Q: What does r²SCAN+U give for MnO2 [I4/m]?
A: The largest altermagnetic splitting is 0.30 eV, the mean altermagnetic splitting is 0.056 eV and the lead of the best altermagnetic order over the best other is 8.9 meV per magnetic atom.

Q: What does r²SCAN+rVV10 give for magnesium cobalt telluride (MgCoTe$_3$) [P2$_1$]?
A: The density is 6.01 g/cm³, the energy above competing phases is 97 meV/atom, the cohesive energy is 3.29 eV/atom and the states at Fermi level is 0.23 per eV per atom.

Task: estimate the r2SCAN meta-GGA result for zirconium palladium boride (ZrPdB) [P$\bar{3}$m1].
Answer: density 8.20 g/cm³, energy above competing phases 225 meV/atom, cohesive energy 6.03 eV/atom and states at Fermi level 0.34 per eV per atom

Task: estimate the r2SCAN meta-GGA result for zinc molybdenum oxide (Zn$_3$MoO$_6$) [P2].
Answer: formation energy -1.81 eV per atom